crystal & space group & case & functional & remark & result \\
\hline
Si–Si scission by aqueous NH4⁺/HF2⁻ in SiH2(OH)-SiH3 (Si cluster model) & - & 3 further explicit waters, etchant at 1 mol/L, its parts already together, associative path & ωB97M-V/C-PCM//B3LYP-D4 & this method missed its lab check; no saddle was found, so a constrained structure stands in for it & Gibbs free energy of the first transition state (Si-F bond formation and 2 H transfers) relative to the separated reactants at 25 °C 79.5 kJ mol⁻¹ \\
the reaction Rh(CH2CHCH2)(CO)2* → Rh(CH2CHCH2)(CO)* + CO* on Rh(111) precovered with 7.9 O per nm² & - & 1.01 nm² cell & rev-vdW-DF2 & this method missed its lab check on clean surfaces' barriers; the layer rearranges into a higher form than its reference, and a lower one may exist; the saddle has no imaginary mode on a rigid slab; the search may have missed a lower arrangement of the layer & energy barrier for the surface reaction from the adsorbed initial state 0.55 eV \\
Si(111), with one H on each top Si atom, then modified (H replaced by I: 2.6 per nm²) & - & recoil ejection of I from the surface, kick along the outward normal to the I atom, which has 1 I-Si bond to the surface and is outermost, 1.15 nm² cell at 0 K & r2SCAN molecular dynamics & this method missed its lab check on differences between elements' cohesive energies & threshold recoil energy 4.13 eV; recoil-threshold to frozen-atom-removal energy ratio 1.34 \\
reaction Ni(CH2CHCH2)(Cp)* → Ni(CH2CHCH2)* + (Cp)* on Al/Ni-terminated NiAl(110) precovered with 5.3 CH3 per nm² & - & 0.94 nm² cell & RPBE//rev-vdW-DF2 & the saddle has no imaginary mode on a rigid slab; a lower path may have been missed; DFT didn't follow the whole path; the reactant is unbound in this method, so this means little & energy barrier for the surface reaction from the adsorbed initial state 2.05 eV \\
ZrSiO4 & #141 & nearest-neighbor Vac_{O}–N_{O} pair, charge 0, spin 1/2, about Cs symmetry, nucleus: O with 1 Si at 1.63 Å and 2 Zr at 2.16 to 2.24 Å, 3.54 Å from the atom with the most spin, mean of 2 alike & PBEsol on HSE06 geometries & this charge is never the stable one & ¹⁷O A_iso -4.70 MHz; ¹⁷O dipolar hyperfine coupling T (A∥ = a_iso + 2T) -2.43 MHz; electric quadrupole interaction constant eQV_zz/h of O-17 -2.29 MHz; net unpaired spin inside the atomic Voronoi polyhedron 0.030 electrons \\
(-111) facet of monoclinic ZrO2 hydroxylated to 4.5 bridging OH sites per nm² & - & band of the Hf-Cl stretch of Cl bonded to Hf (mixed with the antisymmetric Zr-O stretch of O bonded to Hf and two Zr; one mode per cell) at the reacting site after the step O-H* + HfCl4 → O-HfCl3* + HCl, 1.3 nm² cell & r2SCAN+rVV10 & the product may have lower forms; less sure, as it couples to atoms that were held & participation of the named motion in the band 47 % \\
CHCC* → CCC* + H* on Co/Si-terminated CoSi2(110) & - & - & harmonic transition-state theory on rev-vdW-DF2 & this method missed its lab check on barriers & log10 kf(200 °C) in s⁻¹ -0.4; log10 kf(300 °C) in s⁻¹ 2.1; log10 kf(400 °C) in s⁻¹ 3.8; log10 of the reverse rate constant in s⁻¹ at 300 °C, per site at unit coverages 8.5 \\
α-Al2O3 & R-3c & C on O's site next to C on O's site, charge +1, spin 1/2, about C1 symmetry, nucleus: C with 1 C at 1.32 Å and 3 Al at 2.04 to 2.10 Å, part of the defect, 1.32 Å from the atom with the most spin & hybrid DFT (HSE06) & - & principal ¹³C hyperfine coupling constant of smallest magnitude -34.5 MHz; principal ¹³C hyperfine coupling constant of intermediate magnitude -39.8 MHz; principal ¹³C hyperfine coupling constant of largest magnitude 53.6 MHz; core-polarization correction to the ¹³C Fermi-contact hyperfine coupling -31.1 MHz \\